{"compound": "baddeleyite (zirconia)", "system": "oxygen-site chlorine (Cl_O), on the O site with 3 Zr neighbours at a mean 2.09 Å, net spin 1 μB at charge 0 and 0 μB at charge -1", "method": "HSE06 + one-dimensional multiphonon theory", "remark": "near or past the s-wave limit, so it only shows fast capture; such values missed their lab check badly, and real capture can be far faster", "direct MPE electron capture cross section at 300 K (initial charge 0) [cm²]": 1.3e-14, "direct MPE electron capture cross section at 150 K (initial charge 0) [cm²]": 1.5e-14, "direct MPE electron capture cross section at 450 K (initial charge 0) [cm²]": 1.3e-14, "electron capture coefficient Cn at 300 K by direct multiphonon capture, initial charge state 0 [cm³/s]": 8.5e-08, "local Arrhenius activation energy of the electron-capture cross-section σn at about 300 K, trap charge 0 before capture [eV]": 0.00}
{"compound": "amorphous mixed oxide of indium, gallium and zinc in the atomic proportions 3:2:1", "system": "O atom (bonded to 3 In and 1 Ga; 3.40 Å from the defect) at interstitial H (charge -1; as a hydroxyl; nearest metals Ga at 2.5 Å, Ga at 2.6 Å, Ga at 2.6 Å, In at 2.8 Å and In at 2.8 Å)", "method": "HSE06 on r²SCAN geometries", "remark": "such values missed their lab check; a learned potential made the glass; it may ionize in a larger cell; metals trap two of the electrons, and in HSE06 such forms are almost never as stable as charge +1; includes a lasting rearrangement of the glass; the sign means little, as η is near 1", "¹⁷O NMR quadrupolar coupling parameter C_Q [MHz]": 2.31}
{"compound": "amorphous mixed oxide of indium, gallium and zinc in the atomic proportions 3:1:1", "system": "In atom (bonded to 5 O; to 6 O without the defect; 2.56 Å from the defect) at an O vacancy holding two H (charge 0; as two H on metals; the missing O was bonded to 4 In; nearest metals In at 2.1 Å, In at 2.2 Å, In at 2.4 Å, In at 2.6 Å and In at 3.8 Å)", "method": "r2SCAN", "remark": "such values missed their lab check, which had only other elements; a learned potential made the glass; the structure isn't a minimum in HSE06", "C_Q(¹¹⁵In) [MHz]": -191, "quadrupolar asymmetry parameter ηQ": 0.67}
{"compound": "amorphous indium zinc oxide with an atomic In:Zn ratio of 1:2", "system": "O atom (bonded to 2 In and 2 Zn; 3.16 Å from the defect) at an O vacancy holding two H (charge 0; as two H on metals; the missing O was bonded to 2 In and 2 Zn; nearest metals In at 2.1 Å, Zn at 2.2 Å, Zn at 2.4 Å, In at 2.8 Å and Zn at 3.0 Å)", "method": "LAK on r²SCAN geometries", "remark": "such values missed their lab check; a learned potential made the glass; includes a lasting rearrangement of the glass", "¹⁷O NMR quadrupolar coupling parameter C_Q [MHz]": 2.89}
{"compound": "α-cristobalite SiO2(101) with 2.4 –O–Si(CH₃)₃ and 2.4 OH per nm²", "system": "one impact of a neutral 25 eV Ar atom, incident along the normal, on a line that passes 1.79 Å from H 0.4 Å above the top and 1.19 Å from H 0.1 Å below the top, slab at 0 K", "method": "r²SCAN+rVV10 on r²SCAN geometries", "remark": "not checked against measurements; a longer run might end differently; one trajectory, not a mean", "E_final − E_initial (relaxed slab + outgoing species at rest vs. untouched slab + free projectile) [eV]": 0.25}
{"compound": "gaseous Rh(allyl)2", "system": "name: bis(allyl)rhodium", "method": "binary-encounter-Bethe (BEB) theory on G0W0 levels//ωB97X-D3(BJ)", "remark": "not checked against measurements", "total electron impact ionisation cross-section at 50 eV [Å²]": 23.3, "total electron impact ionisation cross-section at 70 eV [Å²]": 24.3, "total electron impact ionisation cross-section at 100 eV [Å²]": 23.5, "total electron impact ionisation cross-section at 200 eV [Å²]": 18.5, "total electron impact ionisation cross-section at 500 eV [Å²]": 10.9, "total electron impact ionisation cross-section at 1000 eV [Å²]": 6.58}
{"compound": "the gas-phase protolysis HfI4 + HCOOH → Hf(HCOO)I3 + HI", "method": "ωB97X-D3(BJ)", "length of the newly formed Hf–O bond in the first product [Å]": 2.16, "Mayer bond order (MBO) of the newly formed Hf–O bond in the first product": 1.14, "net atomic charge of Hf in the first product by Hirshfeld partitioning [e]": 0.52, "length of the newly formed H–I bond in the second product [Å]": 1.61, "Mayer bond order of the new H-I bond in the second product": 0.99}
{"compound": "a Ge dangling bond (backed by two Ge and one O) near the interface of GeO2 on Ge(001)", "system": "0.9 Å into the Ge from interface 1, total charge 0, reaction: Ge• + HF → Ge-F + H", "method": "HSE06", "remark": "one path at one site in one model; not checked against measurements", "energy of the reaction-path starting point relative to the neutral dangling bond and HF at infinite separation [eV]": 0.04, "reaction energy at infinite separation of reactants and products [eV]": 1.43}
{"compound": "fluorinated (-111) surface of monoclinic ZrO2 with 18.0 F atoms per nm²", "system": "reaction Zr* + 4 F* + 2 H2O(g) → Zr vacancy + ZrF2(OH)2(g) + 2 HF(g) at a top Zr atom (originally bonded to 6 F; already out on the surface, 6.4 Å from its lattice site), in a rebuilt form of the surface, 1.33 nm² cell", "method": "r²SCAN+rVV10", "remark": "this method missed its lab check on which materials etch; the surface has many rebuilt forms, and lower ones may exist; the surface is metastable, as it has a lower form", "ΔE_rxn per atom removed (overall reaction) [eV]": 3.62}
{"compound": "a free-standing (111) film of 6 cation layers cut from monoclinic (P21/c) HfO2", "system": "bare, doped with 2 La for Hf and 1 O vacancy per 49 Å² cell, dopants in the middle layers", "method": "one-shot HSE06 on r²SCAN+rVV10 orbitals and geometries", "remark": "not checked against measurements; the k-mesh can miss a band edge", "surface ionization potential on the side where the vacuum level lies higher [eV]": 7.94, "E_vac − E_VBM at the surface with the lower E_vac [eV]": 7.83, "electron affinity (E_vac − EC), higher-E_vac face [eV]": 2.26, "electron affinity χ at the face with the lower vacuum level [eV]": 2.15, "calculated band gap (counting any surface states) [eV]": 5.7}
{"compound": "bixbyite indium oxide", "system": "defect pair of indium-site magnesium and indium-site silicon (Mg_In–Si_In), charge +1, spin 1/2, on the In site with 6 O at a mean 2.18 Å and the In site with 6 O at a mean 2.19 Å, about C1 symmetry, nucleus: Mg with 5 O at 2.06 to 2.15 Å, part of the defect, 2.13 Å from the atom with the most spin", "method": "r²SCAN on HSE06 geometries", "remark": "a lower, rearranged state exists; the isotropic part lacks core polarization", "A_iso(²⁵Mg) [MHz]": 2.24, "axial component b of the ²⁵Mg hyperfine tensor (A∥ = A_iso + 2b) [MHz]": -0.21}
{"compound": "cubic gallium arsenide", "system": "gallium-site platinum (Pt_Ga), in its lowest form at each charge", "method": "DD-r²SCAN", "remark": "the spin is unsure", "relaxation volume in charge state 0 [Å3]": 0.1, "slope of the defect formation energy versus biaxial strain in the (001) plane (tensile positive) for charge state 0 [meV/%]": -1, "formation energy change per unit tensile strain under [110] uniaxial stress, defect charge 0 [meV/%]": 0}